tetragonal ordered Sr$_{2.5}$Ca$_{0.5}$Zn$_{2}$ in P4/mmm by PET-OMAD-S (machine-learned potential) => bulk modulus B$_{0}$ 23 GPa
tetragonal V$_{3}$Ga$_{2}$(100) surface in P4/mbm, d$_{slab}$ = 13.0 Å by PET-OMat-S (machine-learned potential) => specific surface energy 2.27 J/m2
triclinic ordered In$_{0.5}$Ga$_{0.5}$BAs$_{2}$ in P1 by hybrid DFT (HSE06) => computed largest gap near E$_{F}$ 0.817 eV, computed energy gap between occupied and unoccupied states 0.817 eV
rhombohedral Ca$_{2}$Pt$_{3}$Cu in R-3m by vdW-DF-C09 => density of electronic states g(E) within roughly 0.4 eV on either side of the Fermi level 0.490 states/eV per atom
tetragonal CaZn$_{4}$Si$_{3}$ in P4/mmm, $\mathrm{V_{Ca}}^{0}$, 32-atom host supercell by HSE03 => density of electronic states g(E) within roughly 0.4 eV on either side of the Fermi level 0.192 states/eV per atom
V$_{2}$WSi$_{2}$, film with its surfaces parallel to the (100) planes, slab thickness of about 10 Å, indexed in the ordered cell, V atoms nearest the surface replaced with Ta by hybrid DFT (HSE06) => density of electronic states g(E) within roughly 0.2 eV on either side of the Fermi level 0.363 states/eV per atom
hexagonal BaAgBi in P-6m2 by DFT (r2SCAN) => lattice parameter along the a axis 4.933 angstrom, c 4.832 angstrom
monoclinic WAlO$_{4}$ in C2/m, $\mathrm{Au_{W}}$, site fraction 1/6 by DFT-PBEsol => substitutional energy 7.23 eV
monoclinic W$_{2}$Co$_{3}$Cu$_{2}$Ni in C2 by DFT-PBEsol => density of electronic states g(E) within roughly 0.4 eV on either side of the Fermi level 0.606 states/eV per atom, energy relative to the composition-weighted average of W$_{2}$Co$_{3}$Ni$_{3}$ and W$_{2}$Co$_{3}$Cu$_{3}$ in their R32 forms -8.649 meV per atom
monoclinic ordered PbSe$_{0.375}$Te$_{0.25}$S$_{0.375}$ in P2/m by PET-MAD-S 1.6 (machine-learned potential) (remark: doubtful: the cell and its end members may not have kept one structure) => energy relative to the composition-weighted average of Pb$_{8}$Se$_{3}$Te$_{5}$ and Pb$_{8}$Se$_{3}$S$_{5}$ in their P2/m forms 34.69 meV per atom
orthorhombic BaCaZnBi$_{2}$ in Cmc2$_{1}$, $\mathrm{Sn_{Bi}}$ (8-fold site), site fraction 1/12 by DFT-PBEsol => substitutional energy 0.62 eV
orthorhombic HfTa$_{2}$Rh$_{3}$Zn$_{6}$ in Cmm2 by PET-MAD-S 1.6 (machine-learned potential) => bulk modulus B$_{0}$ 132 GPa